Simulation summary

HSE06+D3(BJ) predicts that HfZr2TaS8 (C2/m) has a density of states within about 0.4 eV of the Fermi level of 0.217 states/eV per atom. r²SCAN gives neutral interstitial O in CdRhF6 (R-3) (32-atom supercell) a net spin moment of the cell of 4 μB and a largest spin moment on one atom of 0.640 μB. r²SCAN predicts that Sr2Zn4GaSn3 (P-4m2) has a lattice constant a of 4.513 Å and a lattice constant c of 11.39 Å. BEEF-vdW predicts that a neutral Cs vacancy defect in Cs2AuBi (Cmcm) (32-atom supercell) (remark: doubtful: the moment doesn't fit the electron count, so bands are partly filled on this k-mesh) has a net spin moment of the cell of 0.880 μB and a largest spin moment on one atom of 0.063 μB. HSE predicts that the (100) face of CuBiS2 (Fdd2) (film 9.5 angstroms in thickness) has a calculated smallest direct gap of 1.564 eV. Experimentally, bulk CuBiS2 (Pnma) has a band gap of 1.65 eV (approximate value). HSE gives the (100) surface of La2FeAlO6 (I4/m) (10.8 Å film) (remark: not the ground state) a magnetic moment of 0.50 μB/atom. GGA-PBEsol gives an Al-for-Ge substitution (4-fold site) in a sheet of Ge2Te3 (6.25% Al doping) a density of states within about 0.4 eV of the Fermi level of 0.444 states/eV per atom. PET-MAD-S 1.6 (machine-learned potential) gives Ag2CdSiS4 (I-42m) a bulk modulus of 60 GPa. HISS predicts that a 2D slab of ordered In0.25Ga0.75Te0.25Se0.75 (Cm) (2 layers thick) has an electron effective mass of 0.16 m_e. r2SCAN+D3(BJ)+SOC predicts that Rb2HgGeSe4 (I-42m) has a hole mass (harmonic mean over directions) of 0.712 m_e. HSE predicts that a neutral Ga vacancy (site 1 of 2) in YSc2Ga3N6 (C2/m) (36-atom cell) (remark: doubtful) has a net spin moment of the cell of 3 μB. GGA-PBEsol predicts that the (100) face of HfTaC2 (P4/nmm) (film 6.4 angstroms in thickness) has a density of states within about 0.2 eV of the Fermi level of 0.457 states/eV per atom. optB86b-vdW predicts that the (11-20) surface of CdZn4S2Se3 (R3m) (7.9 Å film) (remark: doubtful: it includes the strain energy of another functional's geometry) has a surface energy of 0.50 J/m2. r²SCAN predicts that a neutral Pd vacancy defect (next to 10 Pd and 3 Si) in Pd5Si (Cmcm) (Pd-rich limit, 36-atom supercell) has a formation energy of 1.47 eV. HSE predicts that S substituting for N in Nb2CN (Cmc21) (1 in 8) has a density of states within about 0.4 eV of the Fermi level of 0.395 states/eV per atom. mTASK predicts that the (101) face of AuAlS2 (P42/m) (film 4.2 angstroms in thickness) has an electron affinity of 2.95 eV. r²SCAN gives Hf substituting for V (site 2 of 2) in Sc3VO6 (R-3) (1 in 4) (remark: doubtful: two programs disagree under PBEsol) a substitution energy of -2.32 eV. HSE gives VSnPt2Se8 (C2/m) a density of states within about 0.4 eV of the Fermi level of 0.285 states/eV per atom and a largest spin moment on one atom of 1.919 μB. HSE gives NiAs-type TiSe (P63/mmc) a density of states within about 0.2 eV of the Fermi level of 0.442 states/eV per atom and a mean Fermi velocity of 3.199 10⁵ m/s. r²SCAN predicts that Sn6SiO8 (F-43m) has a formation energy of -1.67 eV/atom. HSE predicts that a Mg-for-In substitution (site 3 of 4) in In2AlP3 (P3m1) (1 out of 16) has a calculated widest gap near the Fermi level of 1.903 eV and a calculated gap between filled and empty levels of 0.000 eV. r²SCAN predicts that Y3NpH8 (Pm-3m) (remark: not the ground state; doubtful: the cells may be in different spin or electronic states, so their differences needn't come from the stated change) has a formation energy of -0.74 eV/atom. r2SCAN+rVV10 predicts that the (110) face of PtNiSb4 (P2/m) (film 12.6 angstroms in thickness) has a surface energy of 0.88 J/m2. DFT-LDA gives La substituting for Ca in Ca2MgCu4Si3 (C222) (1 in 6) a density of states within about 0.4 eV of the Fermi level of 0.418 states/eV per atom.